Computed values

At the transition-state theory on r2SCAN+rVV10 level, the etch step (*CH2)2(*O)SiF + H(g) → (*CH2)2SiF• + *OH (H• breaking the Si-O back bond, from the O side; CH2 in place of two of the site's O neighbours) on single-silanol-terminated (101) surface of α-cristobalite SiO₂ with a hydroxyl density of 4.9 nm⁻² (in-plane cell area of 1.63 nm²) (remark: this method missed its lab check on barriers; a lower path may exist; semilocal DFT tends to lower or remove radicals' barriers) shows a log10 of the reaction rate per free site in s⁻¹ from the gas phase at 1 Torr and 25 °C of -22.0, a log10 of the reaction rate per free site in s⁻¹ from the gas phase at 1 Torr and 250 °C of -10.3 and a log10 of the reaction rate per free site in s⁻¹ from the gas phase at 1 Torr and 600 °C of -4.1.